Computed values

Task: estimate the PBEsol + defect scattering theory result for a rhodium monovacancy adjacent to nitrogen at an interstitial site in Rh₂Si (No. 62) (vacancy on the 4c Rh site whose nearest neighbor is Si at 2.47 Å) (remark: not checked against measurements).
Answer: Δρ_0,avg/c in the dilute limit 51.2 μΩ cm per at.%

Task: estimate the r2SCAN + defect scattering theory result for a titanium monovacancy adjacent to nitrogen at an interstitial site in Ti₅Si₃ (No. 193) (vacancy on the 6g Ti site, in a hole beside the vacant site) (remark: not checked against measurements; only the initial slope, as a whole at.% may add far less; probably only metastable against splitting into two defects).
Answer: Δρ_0,avg/c in the dilute limit 87.2 μΩ cm per at.%, specific residual resistivity along the a axis (dilute limit) 109 μΩ cm per at.% and specific residual resistivity along the c axis (dilute limit) 43.0 μΩ cm per at.%

Task: estimate the r2SCAN + defect scattering theory result for an added Zr atom in ZrSi (Cmcm) (having taken the site of one Si, which it pushed off) (remark: not checked against measurements; may not be converged with the cell's size; less reliable, as a host atom has left its site).
Answer: Δρ_0,avg/c in the dilute limit 71.9 μΩ cm per at.%, specific residual resistivity along the a axis (dilute limit) 79.8 μΩ cm per at.%, specific residual resistivity along the b axis (dilute limit) 75.3 μΩ cm per at.% and specific residual resistivity along the c axis (dilute limit) 60.6 μΩ cm per at.%

Q: What does r2SCAN + defect scattering theory give for Zr on Si's site near Si on Co's site in CoSi₂ (No. 225) (remark: not checked against measurements)?
A: The Δρ_0/c in the dilute limit is 18.7 μΩ cm per at.%.

Q: What does LAK + defect scattering theory give for an aluminum monovacancy adjacent to carbon at an interstitial site in Al₃Ni (No. 62) (vacancy on the 4c Al site) (remark: not checked against measurements)?
A: The Δρ_0,avg/c in the dilute limit is 33.4 μΩ cm per at.%.

Q: What does r2SCAN + defect scattering theory give for O at a vacancy of Pt near Pt on Si's site in PtSi (No. 62) (remark: not checked against measurements; the crystal distorts easily, so it may depend on the cell; may depend on the cell's size)?
A: The Δρ_0,avg/c in the dilute limit is 53.1 μΩ cm per at.%.

Task: estimate the r2SCAN + defect scattering theory result for an aluminum monovacancy adjacent to carbon at an interstitial site in AuAl (No. 11) (vacancy on the 2e Al site whose nearest neighbor is Au at 2.59 Å, cell with β = 92°) (remark: not checked against measurements; may depend on the cell's size; only metastable, as the same atoms are lower as a pair).
Answer: Δρ_0,avg/c in the dilute limit 41.9 μΩ cm per at.%, specific residual resistivity along the a axis (dilute limit) 63.5 μΩ cm per at.%, specific residual resistivity along the b axis (dilute limit) 39.0 μΩ cm per at.% and specific residual resistivity along the c axis (dilute limit) 23.2 μΩ cm per at.%

Task: estimate the RPBE + defect scattering theory result for a copper monovacancy adjacent to carbon at an interstitial site in Cu₃Al (No. 59) (vacancy on the 2b Cu site, with the a axis shorter than b) (remark: not checked against measurements).
Answer: Δρ_0,avg/c in the dilute limit 11.8 μΩ cm per at.%

Task: estimate the RPBE + defect scattering theory result for an aluminum monovacancy adjacent to carbon at an interstitial site in Zr₃Al (No. 221) (remark: not checked against measurements; probably only metastable against splitting into two defects).
Answer: Δρ_0/c in the dilute limit 20.0 μΩ cm per at.%

Task: estimate the LAK + defect scattering theory result for S at a vacancy of Al near Al on Cu's site in CuAl2 (I4/mcm) (remark: not checked against measurements).
Answer: Δρ_0,avg/c in the dilute limit 13.9 μΩ cm per at.%

Task: estimate the r2SCAN + defect scattering theory result for O at a vacancy of Os near Os on Al's site in Os₂Al₃ (No. 139) (replacing one 4e Al atom) (remark: not checked against measurements; spin-orbit coupling would change it).
Answer: Δρ_0,avg/c in the dilute limit 82.3 μΩ cm per at.%, specific residual resistivity along the a axis (dilute limit) 44.1 μΩ cm per at.% and specific residual resistivity along the c axis (dilute limit) 159 μΩ cm per at.%

Q: What does PBEsol + defect scattering theory give for N at a vacancy of Pd near Pd on Al's site in Pd2Al3 (P-3m1) (replacing one 2d Al atom) (remark: not checked against measurements)?
A: The Δρ_0,avg/c in the dilute limit is 34.7 μΩ cm per at.%.